Simulation summary

According to DFT-HSE06, the (110) surface of TiPdNiAl in F-43m (12.8 Å film) (remark: doubtful: it includes the strain energy of another functional's geometry) has a γ_surf of 1.69 J m-2. According to DFT-PBEsol, the Mn(Rh) defect in RuRhCo intermetallic in P3m1 (1 in 9) has a DOS within ~0.4 eV of EF of 1.327 states/eV per atom, a DOS spin polarization near EF of -7.39 % and a maximum atom-resolved spin moment of 2.310 Bohr magnetons. At the DFT-HSE06 level, the Ir(Pt) defect (site 2 of 3) in Fe2Pt5Ni3 intermetallic in P4/mmm (20% Ir) shows a DOS within ~0.4 eV of EF of 0.446 states/eV per atom, a DOS spin polarization near EF of -41.80 %, a total spin magnetic moment of the cell of 12.41 Bohr magnetons and a maximum atom-resolved spin moment of 3.538 Bohr magnetons. At the r2SCAN+SOC level, the (100) facet of MgBaAsF in P4/nmm (13.1 Å film) (remark: doubtful: it includes the strain energy of another functional's geometry) shows a γ_surf of 0.81 J m-2. According to DFT-PBEsol, Pt2NiAl3 intermetallic in R3m has an elastic constant C33 of 203.1 GPa, an elastic constant C44 of 26.22 GPa and a ν (Hill average) of 0.434. At the DFT-r2SCAN level, the Bi(Te) defect (site 2 of 2) in barium silver telluride BaAg2Te2 in Pnma (1 in 16) shows a lattice parameter a of 11.03 Å, a unit-cell parameter b of 4.629 Å, a c lattice constant of 11.91 Å, an avg. dopant–NN distance (4 neighbors) of 2.856 Å and a relative change in mean atomic volume of 0.072 %. At the DFT-PBEsol level, the Gd(Ba) defect in barium copper oxide BaCu3O4 in Cmmm (1 in 4) shows a DOS within ~0.4 eV of EF of 0.333 states/eV per atom, a DOS spin polarization near EF of -0.55 % and a maximum atom-resolved spin moment of 6.866 Bohr magnetons. At the DFT-PBEsol level, the (110) facet of zirconium gold boride Zr2AuB2 in Cmmm (12.2 Å film) shows a calculated band gap of 0.00 eV.